Calculated properties

## ordered K$_{0.5}$Rb$_{0.5}$ClF (space group Cmcm)
SevenNet-l3i5 (machine-learned potential) results
compression modulus: 16 GPa

## Au$_{2}$AgIn (space group P4/mmm)
DFT-PBEsol results
compression modulus: 114 GPa

## YPSe$_{4}$ (space group P$\bar{1}$)
rVV10 results
compression modulus: 23 GPa

## Zr$_{2}$Pt$_{2}$GaSb (space group I$\bar{4}$2d)
DFT-PBEsol results
compression modulus: 148 GPa